amorphous In-Ga-Zn-O (In:Ga:Zn = 5:1:3), O atom (bonded to 2 In and 2 Zn; 3.23 Å from the defect) at an O vacancy holding one H (charge +1; as H on metal; the missing O was bonded to 2 In and 1 Zn; nearest metals In at 2.1 Å, In at 2.1 Å, Zn at 2.2 Å, In at 3.2 Å and Zn at 3.2 Å) / LAK on r2SCAN geometries (remark: such values missed their lab check; a learned potential made the glass) / ¹⁷O quadrupolar coupling constant C_Q 5.02 MHz
amorphous In-Ga mixed oxide with a molar In-to-Ga ratio of 1:1, O atom (bonded to 2 In and 1 Ga at 1.83 to 2.13 Å), melt-quench model no. 2, without defects / LAK on r2SCAN geometries (remark: such values missed their lab check; a learned potential made the glass) / ¹⁷O quadrupolar coupling constant C_Q 5.17 MHz
amorphous Ga-Zn oxide (Ga:Zn = 1:1), O atom (bonded to 2 Ga and 1 Zn; 3.99 Å from the defect) at interstitial H (charge -1; as a hydroxyl; nearest metals Ga at 2.4 Å, Ga at 2.5 Å, Zn at 2.5 Å, Ga at 2.7 Å and Ga at 2.9 Å) / r²SCAN (remark: such values missed their lab check; a learned potential made the glass; metals trap two of the electrons, and in HSE06 such forms are almost never as stable as charge +1; includes a lasting rearrangement of the glass) / ¹⁷O quadrupolar coupling constant C_Q 5.66 MHz / asymmetry parameter of the nuclear quadrupole interaction 0.53
amorphous In-Ga-Zn-O (In:Ga:Zn = 3:1:1), O atom (bonded to 1 In and 2 Ga; 3.67 Å from the defect) at interstitial H (charge -1; as a hydroxyl; nearest metals Ga at 2.4 Å, Zn at 2.7 Å, Ga at 2.8 Å, Zn at 2.8 Å and Zn at 3.0 Å) / HSE06 on r2SCAN geometries (remark: such values missed their lab check; a learned potential made the glass; it may ionize in a larger cell; metals trap two of the electrons, and in HSE06 such forms are almost never as stable as charge +1; includes a lasting rearrangement of the glass) / ¹⁷O quadrupolar coupling constant C_Q 5.29 MHz
amorphous In-Ga-Zn oxide (In:Ga:Zn = 1:1:4), O atom (bonded to 2 Ga and 1 Zn; 2.75 Å from the defect) at an O vacancy (charge +2; the missing O was bonded to 1 In, 1 Ga and 1 Zn; nearest metals In at 2.3 Å, Zn at 2.5 Å, Ga at 2.7 Å, In at 3.4 Å and In at 3.5 Å) / LAK on r2SCAN geometries (remark: such values missed their lab check; a learned potential made the glass) / ¹⁷O quadrupolar coupling constant C_Q -4.35 MHz
InGaZnO4 (amorphous, quench rate = 3 K/ps), O atom (bonded to 1 In and 3 Zn; 2.66 Å from the defect) at an O vacancy holding one H (charge -1; as H on metal; the missing O was bonded to 1 In, 1 Ga and 1 Zn; nearest metals In at 1.7 Å, Ga at 1.8 Å, Zn at 2.1 Å, Zn at 2.8 Å and Ga at 3.1 Å) / HSE06 on r2SCAN geometries (remark: such values missed their lab check; a learned potential made the glass; metals trap two of the electrons, and in HSE06 such forms are almost never as stable as charge +1) / ¹⁷O quadrupolar coupling constant C_Q -3.05 MHz
amorphous In-Ga-Zn-O (In:Ga:Zn = 2:1:2), O atom (bonded to 3 In; to 4 In without the defect; 2.85 Å from the defect) at an O vacancy (charge +2; the missing O was bonded to 2 In and 2 Zn; nearest metals Zn at 1.8 Å, In at 2.3 Å, Zn at 2.9 Å, In at 2.9 Å and Zn at 3.2 Å) / r²SCAN (remark: such values missed their lab check; a learned potential made the glass; the sign means little, as η is near 1) / ¹⁷O quadrupolar coupling constant C_Q -4.71 MHz / asymmetry parameter of the nuclear quadrupole interaction 0.92
amorphous Ga-Zn oxide (Ga:Zn = 5:1), O atom (bonded to 3 Ga; 3.10 Å from the defect) at an O vacancy holding one H (charge -1; as H on metal; the missing O was bonded to 3 Ga; nearest metals Ga at 1.5 Å, Ga at 1.7 Å, Ga at 2.1 Å, Ga at 3.2 Å and Ga at 3.4 Å) / HSE06 on r2SCAN geometries (remark: such values missed their lab check; a learned potential made the glass; metals trap two of the electrons, and in HSE06 such forms are almost never as stable as charge +1) / ¹⁷O quadrupolar coupling constant C_Q 6.14 MHz
amorphous In-Ga-Zn-O (In:Ga:Zn = 1:1:2), O atom (neighbours Ga at 1.81 Å (which has 4 O), In at 2.13 Å (5 O), In at 2.19 Å (5 O); 2.43 Å from the defect) at interstitial H (charge -1; as H on metal; nearest metals In at 1.8 Å, In at 2.0 Å, In at 2.9 Å, Zn at 3.0 Å and Zn at 3.0 Å) / LAK on r2SCAN geometries (remark: such values missed their lab check; a learned potential made the glass; usually not the lowest form at this charge; includes a lasting rearrangement of the glass) / ¹⁷O quadrupolar coupling constant C_Q 3.57 MHz / asymmetry parameter of the nuclear quadrupole interaction 0.47
amorphous In-Zn mixed oxide with a molar In-to-Zn ratio of 1:3, O atom (bonded to 2 In and 2 Zn; 2.96 Å from the defect) at interstitial H (charge -1; as a hydroxyl; nearest metals Zn at 2.3 Å, Zn at 2.5 Å, Zn at 2.6 Å, In at 2.7 Å and Zn at 3.0 Å) / HSE06 on r2SCAN geometries (remark: such values missed their lab check; a learned potential made the glass; it may ionize in a larger cell; metals trap two of the electrons, and in HSE06 such forms are almost never as stable as charge +1) / ¹⁷O quadrupolar coupling constant C_Q 1.50 MHz
amorphous In-Ga-Zn-O (In:Ga:Zn = 3:2:1), O atom (bonded to 1 In and 2 Ga; 2.62 Å from the defect) at an O vacancy holding one H (charge +1; as H on metal; the missing O was bonded to 2 In and 2 Ga; nearest metals In at 2.0 Å, Ga at 2.3 Å, In at 2.3 Å, Ga at 2.4 Å and In at 2.9 Å) / HSE06 on r2SCAN geometries (remark: such values missed their lab check; a learned potential made the glass) / ¹⁷O quadrupolar coupling constant C_Q 4.02 MHz
amorphous In-Ga-Zn-O (In:Ga:Zn = 2:2:1), O atom (bonded to 4 In at 2.18 to 2.27 Å), melt-quench model no. 8, without defects / r²SCAN (remark: such values missed their lab check; a learned potential made the glass) / ¹⁷O quadrupolar coupling constant C_Q -1.12 MHz / asymmetry parameter of the nuclear quadrupole interaction 0.76
amorphous In-Ga-Zn-O (In:Ga:Zn = 4:2:3), O atom (bonded to 2 In, 1 Ga and 1 Zn at 1.89 to 2.26 Å), melt-quench model no. 4, without defects / r2SCAN with semicore states (remark: such values missed their lab check; a learned potential made the glass) / ¹⁷O quadrupolar coupling constant C_Q 2.67 MHz
amorphous In-Ga-Zn-O (In:Ga:Zn = 2:3:1), O atom (bonded to 2 In, 1 Ga and 1 Zn; 3.94 Å from the defect) at an O vacancy (charge 0; the missing O was bonded to 1 In and 2 Ga; nearest metals Ga at 1.4 Å, Ga at 1.7 Å, In at 2.3 Å, Ga at 3.5 Å and Zn at 3.6 Å) / HSE06 on r2SCAN geometries (remark: such values missed their lab check; a learned potential made the glass; the sign means little, as η is near 1) / ¹⁷O quadrupolar coupling constant C_Q -2.36 MHz
amorphous In-Ga-Zn-O (In:Ga:Zn = 2:1:1), O atom (bonded to 3 In and 1 Zn; 3.22 Å from the defect) at interstitial H (charge -1; as a hydroxyl; nearest metals In at 2.7 Å, In at 2.8 Å, In at 2.9 Å, Ga at 2.9 Å and Ga at 2.9 Å) / HSE06 on r2SCAN geometries (remark: such values missed their lab check; a learned potential made the glass; metals trap two of the electrons, and in HSE06 such forms are almost never as stable as charge +1; includes a lasting rearrangement of the glass) / ¹⁷O quadrupolar coupling constant C_Q 1.66 MHz
amorphous In-Zn mixed oxide with a molar In-to-Zn ratio of 5:1, O atom (bonded to 3 In and 1 Zn; 3.59 Å from the defect) at interstitial H (charge +1; as a hydroxyl; nearest metals In at 2.4 Å, In at 2.5 Å, In at 2.6 Å, In at 2.8 Å and In at 3.3 Å) / HSE06 on r2SCAN geometries (remark: such values missed their lab check; a learned potential made the glass) / ¹⁷O quadrupolar coupling constant C_Q 1.92 MHz